With harmonic transition-state theory on optB88-vdW//rev-vdW-DF2, we obtain for the reaction Ni(tmeda)Cl2* → Ni(CH3N(CH3)CH2CHN(CH3)CH3)Cl2* + H* on Si-terminated NiSi2(111) (tmeda: tetramethylethylenediamine) (remark: the same calculation in rev-vdW-DF2 missed its lab check on barriers; a much lower path may exist; it probably has a faster way to split) a 200 °C forward rate constant, log10(k/s⁻¹) of -13.8, a 300 °C forward rate constant, log10(k/s⁻¹) of -9.0, a 400 °C forward rate constant, log10(k/s⁻¹) of -5.6, a log₁₀(k_−1/s⁻¹), reverse step, per site with θ = 1 for each reacting adsorbate, T = 300 °C of -3.0 and a log10 γ at 300 °C, γ = reaction probability per gas-surface collision of -10.9.

With harmonic transition-state theory on rev-vdW-DF2, we obtain for the surface step RuO(OH)* + H* → RuO* + H2O* on the (0001) face of ruthenium (remark: this method missed its lab check on barriers; the saddle is only one stage's, and another may be higher; DFT didn't follow the whole path; the saddle is mainly another motion than the bond's breaking) a log10 k_fwd (s⁻¹ per site, unit coverages) at 200 °C of 0.2, a log10 k_fwd (s⁻¹ per site, unit coverages) at 300 °C of 2.6, a log10 k_fwd (s⁻¹ per site, unit coverages) at 400 °C of 4.3 and a log₁₀(k_−1/s⁻¹), reverse step, per site with θ = 1 for each reacting adsorbate, T = 300 °C of 8.6.

With harmonic transition-state theory on RPBE//rev-vdW-DF2, we obtain for scission of CH3CH* into CH3C* and H* on Si-terminated MnP-type RhSi(011) (cell axes ordered b < a < c) a 200 °C forward rate constant, log10(k/s⁻¹) of -0.2, a 300 °C forward rate constant, log10(k/s⁻¹) of 2.2, a 400 °C forward rate constant, log10(k/s⁻¹) of 3.8 and a log₁₀(k_−1/s⁻¹), reverse step, per site with θ = 1 for each reacting adsorbate, T = 300 °C of 9.0.

Calculations on the dissociation of adsorbed BH3 to adsorbed BH2 and H on Rh(111) with 1.3 preadsorbed acetylacetonate ligands per nm² (1.57 nm² cell, acac: acetylacetonate) with harmonic transition-state theory on optB88-vdW//rev-vdW-DF2 (remark: the same calculation in rev-vdW-DF2 missed its lab check on clean surfaces' barriers) yield a 200 °C forward rate constant, log10(k/s⁻¹) of 13.0, a 300 °C forward rate constant, log10(k/s⁻¹) of 13.1 and a 400 °C forward rate constant, log10(k/s⁻¹) of 13.1.